DFT results

bare wurtzite ZnO(10-10), surface Zn atom (bonded to 3 O, and to O of the adsorbate; 0.1 Å above the adsorbate-free surface's top heavy atom) beside the adsorbed product of the step MeOH → OMe* + H* (MeOH dissociates at a bond to H), coverage 0.75 per nm² by HSE06 ΔSCF on r²SCAN+rVV10 geometries (remark: its calibration, in a metal, may not carry over; the product may have lower forms) -> Zn 2p3/2 BE (vs. E_vac of the adsorbate-free surface, one-point calibration to experiment) 1026.26 eV
clean surface of Al₂O₃ in the amorphous phase, Zn atom (in C2H5Zn; bonded to C, and to 2 O of the surface) of reacted ZnEt2 (split into C2H5Zn (on O) and C2H5 (on Al)), coverage = 0.90/nm2 by HSE06 ΔSCF on r²SCAN+rVV10 geometries (remark: its lab check passed, but had no case like this; one small patch, and a learned potential made the glass; its calibration, in a metal, may not carry over; other products may be lower) -> Zn 2p3/2 BE (vs. E_vac of the adsorbate-free surface, one-point calibration to experiment) 1027.87 eV